Simulation summary

[PBEsol ΔSCF on HSE06 geometries] amorphous Al2O3 on amorphous InGaZnO4, O atom (bonded to 1 Al at 1.82 Å and 2 Ga at 1.84 to 1.89 Å; 0.3 Å into the amorphous InGaZnO4 from the interface) in a stack (remark: atoms' shifts narrowly missed their lab check; one small model of the interface): O 1s core-level shift with respect to the mean binding energy in the a-InGaZnO4 interior = 0.04 eV, initial-state (IS) term of the O 1s core-level shift (CLS) with the mean line inside the amorphous InGaZnO4 taken as zero = -0.85 eV, final-state (relaxation) component of the O 1s chemical shift referenced to the mean peak position inside the amorphous InGaZnO4 = 0.89 eV
[ωB97M-V//PBE0-D3(BJ) in PySCF] gas-phase reaction Hhfac → CF3CCC(CF3)O + H2O, Hhfac: hexafluoroacetylacetone (enol), hfac: hexafluoroacetylacetonate (remark: not checked against measurements): heat of reaction, ΔH, at 298 K = 208.0 kJ mol⁻¹